1. gaseous LaF, name: lanthanum monofluoride: binary-encounter-Bethe (BEB) theory on G0W0 levels//ωB97X-D3(BJ) (remark: not checked against measurements; spin-contaminated) total electron-impact ionization cross section at 8 eV 2.15 Å², total electron-impact ionization cross section at 10 eV 3.66 Å², total electron-impact ionization cross section at 12 eV 4.71 Å², total electron-impact ionization cross section at 15 eV 5.82 Å², total electron-impact ionization cross section at 20 eV 7.10 Å², total electron-impact ionization cross section at 30 eV 8.19 Å²
2. intact O site in the near-interface region of GeO2 on Ge(001), 0.6 Å into the amorphous GeO2 from interface 1, total charge +1, reaction: H in a bond of the channel → H on the interface's O: DFT-r2SCAN (remark: one path at one site in one model; an end point may not be fully relaxed; more than one step, with one saddle converged; the reactants have a lower arrangement; only H's modes are counted; not checked against measurements) zero-point correction to the forward barrier (with hydrogen) -0.091 eV, zero-point correction to the forward barrier (with deuterium) -0.065 eV, zero-point correction to the reverse barrier (with hydrogen) -0.191 eV, zero-point correction to the reverse barrier (with deuterium) -0.135 eV, zero-point correction to the reaction energy (with hydrogen) 0.100 eV, zero-point correction to the reaction energy (with deuterium) 0.071 eV
3. HF-induced splitting of Zr(OH)2F-OZr(OH)3 (ZrO2 model cluster) at its Zr–O bond under aqueous conditions, 1 M etchant, 3 more waters treated explicitly, bond from the metal to the incoming group forms first: LC-ωPBE-D3(BJ)/SMD//B3LYP-D4 (remark: this method missed its lab check; the change with temperature is unreliable; the metal has fewer neighbors than in many solids, so may react far more easily than its film; the metal may hold too few waters; ωB97M-V's barriers on metals are below measured ones; forms with a further bridge, which can be much lower, were left out) log10 of the Eyring rate per bond in s⁻¹ (80 °C, 1 mol/L of etchant) 5.0
4. adsorbed SiHCl3 on the Ni-terminated δ-phase Ni2Si(100) slab (lattice parameters b < a < c) with a preadsorbed CO coverage of 5.7 nm⁻², A = 1.05 nm²: RPBE//rev-vdW-DF2 (remark: the same calculation in rev-vdW-DF2 missed its lab check on clean surfaces; the layer rearranges into a higher form than its reference, and a lower one may exist; it may split as it lands) adsorption energy (negative if bound) 0.82 eV
5. amorphous oxide of In and Ga in the atomic ratio 1:2, O atom (neighbours Ga at 1.94 Å (which has 5 O), In at 2.20 Å (6 O), In at 2.22 Å (5 O), In at 2.46 Å (5 O); 1.55 Å from the defect) at an O vacancy (charge 0; the missing O was bonded to 2 In and 1 Ga; nearest metals Ga at 1.6 Å, In at 1.7 Å, In at 2.7 Å, In at 2.9 Å and Ga at 3.4 Å): LAK with a full core hole on r²SCAN geometries (remark: such values missed their lab check; a learned potential made the glass) shift of the onset of the O K-edge absorption (relative to the same atom without the defect) -0.86 eV, shift of the centroid of the O K-edge absorption (relative to the same atom without the defect) -0.49 eV
6. thermal ALD of Mo on Mo(111) using Mo(CO)6 and O3, doses: 10 Pa for 2 s then 100 Pa for 10 s, with 5 s purges: a mean-field microkinetic model on optB88-vdW//rev-vdW-DF2 (worse than guessing on published processes) (remark: this model missed its lab check; the model has no sink for the precursor's carbon, so any that stays limits growth; saturation is unsure, as dense layers rebuild the surface; unlimited, CVD-like growth from an endless supply of gas, with solid C favoured; the precursor alone deposits more if its residues can form a compound) net Mo growth per cycle (200 °C) 190 atoms/nm², net Mo growth per cycle (300 °C) 25000 atoms/nm², net Mo growth per cycle (400 °C) 17000 atoms/nm²
7. amorphous oxide of In and Zn in the atomic ratio 1:3, Zn atom (bonded to 4 O; to 5 O without the defect; 3.90 Å from the defect) at interstitial H (charge -1; as a hydroxyl; nearest metals In at 2.4 Å, In at 2.5 Å, Zn at 2.6 Å, Zn at 2.8 Å and In at 3.0 Å): HSE06 on r²SCAN geometries (remark: such values missed their lab check; a learned potential made the glass; it may ionize in a larger cell; metals trap two of the electrons, and in HSE06 such forms are almost never as stable as charge +1) quadrupole coupling C_Q of ⁶⁷Zn 31.1 MHz
8. Nb-for-W substitution in amorphous W2C, average over sites: DFT-r2SCAN (remark: not checked against measurements; a learned potential made the glass; sites were chosen for an easy hop of the host's atom) binding energy to a neighbouring W vacancy (positive if they attract) 0.03 eV, barrier to hop into a neighbouring W vacancy 0.61 eV, activation energy of the vacancy hop relative to W's own (barrier difference less binding) -0.42 eV
9. Si vacancy near the interface of nitrided SiO2 on Si(110), 2.7 Å from interface 1 into the Si, bonded to 4 Si atoms: DFT-HSE06 (remark: one site in one model; one charge is only metastable; the defect moves or rebonds away from this site; includes a wider rearrangement of the stack; its rebonding leaves an atom further out short of a bond; this method missed its lab check; includes rebonding) vertical level above valence band of Si (charge -1 to 0) 0.57 eV, relaxation energy after the vertical transition (charge -1 to 0) 0.74 eV, mass-weighted displacement ΔQ between the charge states (0/-1) 13.3 amu^½ Å
10. cation-codoped polar orthorhombic HfO2 containing Y (6.25% of cation sites) and P (6.25% of cation sites), 0 GPa, one Hf28Y2P2O64 quasirandom supercell, lowest of the unconstrained ferroelectric switching paths found, 32 formula units: HSE06 on r²SCAN+rVV10 geometries (remark: not checked against measurements; the path passes a structure below both polar states) switching barrier 21.9 meV per formula unit
11. TiB2 (space group P6/mmm), AlB2-type structure, in tension along [10-10], other stresses relaxed: DFT-r2SCAN stiffness of the softest long-wavelength acoustic wave (at 12.5% tensile strain) 85.0 GPa
12. reaction Hf(HN(CH3)2)(N(CH3)2)2CpN* → Hf(N(CH3)2)2CpN* + HN(CH3)2* on Hf/N-terminated HfN(100): rev-vdW-DF2 (remark: this method missed its lab check; the barrier may be far too high, as the path may not begin at the reactant's lowest pose) activation barrier from the adsorbed reactant 1.04 eV
13. amorphous oxide of In and Ga in the atomic ratio 3:1, O atom (bonded to 4 In; 2.65 Å from the defect) at an O vacancy holding two H (charge 0; as two H on metals; the missing O was bonded to 4 In; nearest metals In at 2.2 Å, In at 2.2 Å, In at 2.2 Å, In at 2.4 Å and In at 3.7 Å): DFT-r2SCAN (remark: not checked against measurements; a learned potential made the glass; with the core hole its sign may differ) initial-state O 1s binding-energy shift (relative to its element's mean in the defect-free film) 0.31 eV, initial-state O 1s binding-energy shift (relative to the same atom without the defect) -0.15 eV
14. monoclinic zirconium oxide, H_i–Nb_Zr center, charge +1, C1 symmetry, local vibrational mode: the 2nd highest of 2, a bend or wag of H across its bond to O: DFT-r2SCAN share of the mode's kinetic energy (on the defect's H) 0.91, share of the mode's kinetic energy (on an O 0.98 Å from the defect's H) 0.05
15. slab of Pca2_1 Hf0.5Zr0.5O2(001) in contact on both sides with the Si face of short-circuited CoSi2(001) electrodes, 8 cation planes thick, ordered alloy, fluorite-type CoSi2 strained to fit the film, abrupt single-domain model, polarization counted from cubic fluorite, with 1/2 O removed and 1/2 N added for each outermost cation at its top interface, polarized toward the top interface: LDA on r²SCAN+rVV10 geometries (remark: not checked against measurements; the electrode is strained by up to 5.1%; includes any change in the interface's reconstruction) energy change from the stoichiometric interface (relative to O2 and N2 at 0 K, uncorrected) 3.33 eV per O replaced
16. amorphous In-Ga oxide (In:Ga = 1:5), Ga atom (bonded to 5 O; to 4 O without the defect; 2.35 Å from the defect) at an O vacancy (charge +2; the missing O was bonded to 3 Ga; nearest metals Ga at 1.6 Å, Ga at 2.4 Å, Ga at 3.1 Å, In at 3.3 Å and Ga at 3.6 Å): DFT-r2SCAN (remark: not checked against measurements; a learned potential made the glass; includes a lasting rearrangement of the glass; without the cell's charged background, about 0.2 eV higher per unit of positive charge; with the core hole its sign may differ) initial-state Ga 1s binding-energy shift (relative to its element's mean in the defect-free film) 0.40 eV, initial-state Ga 1s binding-energy shift (relative to the same atom without the defect) 0.26 eV
17. Ti5Si3 (space group P63/mcm), Sb migration by the vacancy mechanism, starting from Sb on Ti's site and a vacancy of Ti, whose lowest pair has Sb moved to Si's site: RPBE on r²SCAN geometries (remark: the same calculation in r2SCAN missed its lab check; an upper bound) activation energy of diffusion at a fixed vacancy concentration 1.76 eV
18. vanadium aluminium carbide (space group P6_3/mmc), Ga hopping between interstitial positions: optB86b-vdW on r²SCAN geometries (remark: not checked against measurements) migration barrier (within the (001) plane) 0.20 eV, upper bound on the migration barrier (in all three dimensions) 6.31 eV, solution energy at the highest saddle (against bulk Ga) 3.17 eV
19. a shorted capacitor of wurtzite Al0.67Sc0.33N (0001) between Mo(110) electrodes, 8 cation planes thick, ordered alloy with zigzag chains of the rarer cation, bcc Mo strained to fit the film, single domain, with Mg in place of all the outermost cations at its top interface, at the bottom electrode: r²SCAN+rVV10 (remark: this method missed its lab check; an interface reacted; includes any change in the interface's bonding) change in the electron barrier on polarization switching (pointing away from the electrode minus toward it) -0.51 eV, effective screening length -0.022 Å
20. amorphous phase of Hf2Si2O5N2, one He atom, most stable site in a single supercell, center 2.6 Å from the nearest unperturbed host atom, shortest guest–host distance d(He–O) = 2.64 Å: rev-vdW-DF2 on r²SCAN+rVV10 geometries (remark: not checked against measurements; a learned potential made the glass) solution energy (from the free gas, negative if bound) 0.04 eV
21. moly disilicide (space group I4/mmm), (001) cleavage with Ni replacing Mo atoms at the fracture plane, C11b structure with 2.44 Ni atoms per nm² (equivalently 1 per 4 2D primitive cells), neutral cell, separation between planes 1.33 Å apart, both cleavage faces terminated by Si: DFT-r2SCAN (remark: not checked against measurements) change in the relaxed work of separation per Ni atom (its segregation energy from the crystal to the new surface, negative if it embrittles) -2.17 eV, relative change in the relaxed work of separation (from the pure crystal's) -17.2 %, relaxed work of separation (both faces together) 4.08 J/m²
22. Ga-for-Ta substitution in amorphous Ir45Ta55, average over sites: DFT-r2SCAN (remark: not checked against measurements; a learned potential made the glass; only 2 sites gave a value) substitution energy (against bulk Ga and bulk Ta) -0.12 eV
23. H3PO4 attack on cyclic SiF2O(SiH2O) (a molecular model of strained SiO2) in aqueous solution with cleavage of the Si–O bond at SiF2-O, 1 M etchant, 3 more waters treated explicitly, associative channel: ωB97M-V/C-PCM//B3LYP-D4 (remark: this method missed its lab check) Gibbs energy of the fourth intermediate relative to the separated reactants (adduct, 25 °C) -20.9 kJ/mol, Gibbs energy of the fifth transition state relative to the separated reactants (Si-O breaks, 25 °C) -17.8 kJ/mol, Gibbs energy of the product complex relative to the separated reactants (25 °C) -98.9 kJ/mol
24. β-gallia, Zn_Ga–Ge_Ga center, charge +1, spin 1/2, on the Ga site with 4 O at a mean 1.84 Å and the Ga site with 4 O at a mean 1.84 Å, about C1 symmetry, nucleus: O with 2 Ga at 1.91 to 2.03 Å and 1 Zn at 2.01 Å, with the most spin: r²SCAN on HSE06 geometries quadrupole coupling eQVzz/h of ¹⁷O -7.41 MHz, net spin on the atom (in its Voronoi cell) 0.617 electrons